DFT results

tetragonal ScPt<sub>5</sub>Al<sub>2</sub> intermetallic (I4/mmm)
functional: r2SCAN
lowest zone-center optical phonon frequency (negative if imaginary): 75.67 cm^-1

tetragonal scandium zirconium tantalum oxide (ScZrTaO<sub>6</sub>) (P4<sub>2</sub>nm)
functional: MACE-MPA-0+D3(BJ) (machine-learned potential)
lowest zone-center optical phonon frequency (negative if imaginary): 60.00 cm^-1

In3Al2P2As3 (R3m)
functional: PBEsol
lowest zone-center optical phonon frequency (negative if imaginary): 34.62 cm^-1

monoclinic O<sub>12</sub>Se<sub>3</sub>Te (P2)
functional: PBEsol
lowest zone-center optical phonon frequency (negative if imaginary): 63.77 cm^-1

trigonal AlGa<sub>5</sub>N<sub>2</sub>P<sub>4</sub> (P3m1), with the lattice vectors of Ga<sub>5</sub>AlN<sub>2</sub>As<sub>4</sub>
functional: PET-OMat-S (machine-learned potential)
lowest zone-center optical phonon frequency (negative if imaginary): 49.94 cm^-1

trigonal sodium lithium beryllium antimonide (NaLiBe<sub>2</sub>Sb<sub>2</sub>) (P-3m1)
functional: PET-OMAD-S (machine-learned potential)
lowest zone-center optical phonon frequency (negative if imaginary): 47.99 cm^-1

trigonal AsIn<sub>3</sub>NSb (P3m1)
functional: PBEsol
lowest zone-center optical phonon frequency (negative if imaginary): 27.86 cm^-1

cubic MnCoNiTl intermetallic (F-43m)
functional: PBEsol
lowest zone-center optical phonon frequency (negative if imaginary): 173.4 cm^-1

2H-S<sub>2</sub>W (P6<sub>3</sub>/mmc), under +3.38% shear between [11-20] and [0001]
functional: rev-vdW-DF2
lowest zone-center optical phonon frequency (negative if imaginary): 21.20 cm^-1

tetragonal BaO<sub>4</sub>W
functional: PBEsol
lowest zone-center optical phonon frequency (negative if imaginary): 58.69 cm^-1
ε<sub>∞</sub> (isotropic average): 3.548
long-wavelength refractive index n<sub>∞</sub> averaged over polarisation directions: 1.883
extraordinary minus ordinary refractive index: 0.003
expt.: refractive index 1.84 (tetragonal, at 1064 nm)

rhombohedral Al<sub>3</sub>Ga<sub>4</sub>NSb<sub>6</sub> (R3m)
functional: r2SCAN
lowest zone-center optical phonon frequency (negative if imaginary): -187.0 cm^-1

monoclinic Ba<sub>2</sub>CrO<sub>6</sub>Sb (C2/m), with the lattice vectors of Sr<sub>2</sub>CrSbO<sub>6</sub>
functional: PBEsol
lowest zone-center optical phonon frequency (negative if imaginary): 96.94 cm^-1

monoclinic barium niobium oxide (Ba<sub>2</sub>Nb<sub>2</sub>O<sub>7</sub>) (C2/m), external pressure of 16 GPa
functional: PBEsol
lowest zone-center optical phonon frequency (negative if imaginary): -66.69 cm^-1

CuPtAg4 (C2/m)
functional: HISS
lowest zone-center optical phonon frequency (negative if imaginary): 65.18 cm^-1

rhombohedral potassium fluoride (KF<sub>2</sub>) (R-3m)
functional: r2SCAN
lowest zone-center optical phonon frequency (negative if imaginary): 61.62 cm^-1
ε<sub>∞</sub> (isotropic average): 2.460
long-wavelength refractive index n<sub>∞</sub> averaged over polarisation directions: 1.569

trigonal In<sub>4</sub>N<sub>2</sub>PSb (P3m1), (0001) biaxial strain, ε = -2%
functional: GAM
lowest zone-center optical phonon frequency (negative if imaginary): 31.90 cm^-1

triclinic zinc mercury indium fluoride (ZnHgIn<sub>2</sub>F<sub>10</sub>) (P-1)
functional: PBEsol
lowest zone-center optical phonon frequency (negative if imaginary): 18.21 cm^-1
ε<sub>∞</sub> (isotropic average): 2.663
long-wavelength refractive index n<sub>∞</sub> averaged over polarisation directions: 1.632

Ti2VWN2 (P4mm)
functional: PET-MAD-S 1.6 (machine-learned potential)
lowest zone-center optical phonon frequency (negative if imaginary): 95.36 cm^-1

Sr3S2Se (P-3m1)
functional: PBEsol
lowest zone-center optical phonon frequency (negative if imaginary): 84.52 cm^-1
ε<sub>∞</sub> (isotropic average): 5.042
mean κ<sub>lat</sub> (T = 300 K): 6.806 W/(m K)
lattice contribution to the thermal conductivity normal to the c axis at room temperature: 6.831 W/(m K)
c-axis lattice thermal conductivity at room temperature: 6.756 W/(m K)
isotopically pure lattice thermal conductivity κ<sub>pure</sub> at room temperature, averaged over x, y and z: 6.923 W/(m K)

trigonal MgS<sub>3</sub>Se<sub>3</sub>Zn<sub>5</sub> (P3m1), (0001) biaxial strain, ε = +1.2%
functional: PBEsol
lowest zone-center optical phonon frequency (negative if imaginary): 31.40 cm^-1
ε<sub>∞</sub> (isotropic average): 6.257
long-wavelength refractive index n<sub>∞</sub> averaged over polarisation directions: 2.501
extraordinary minus ordinary refractive index: -0.035

Hf3IrAl3Si2 (P-62m)
functional: PBEsol
lowest zone-center optical phonon frequency (negative if imaginary): 69.47 cm^-1
phonon contribution to the basal-plane electrical resistivity at room temperature: 109.4 μΩ cm
c-axis electron-phonon resistivity at room temperature: 190.6 μΩ cm
λ<sub>e</sub>-ph: 1.103
electron MFP at room temperature: 2.191 nm

Ti3C (R-3c)
functional: r2SCAN
lowest zone-center optical phonon frequency (negative if imaginary): -72.26 cm^-1

hexagonal sodium copper sulfide (NaCuS) (P6<sub>3</sub>/mmc)
functional: PBEsol
lowest zone-center optical phonon frequency (negative if imaginary): 62.45 cm^-1

Cd4SSe2Te (R3m), +2% biaxial strain in the (10-10) plane, other dimensions held
functional: MACE-MPA-0 (machine-learned potential)
lowest zone-center optical phonon frequency (negative if imaginary): 27.64 cm^-1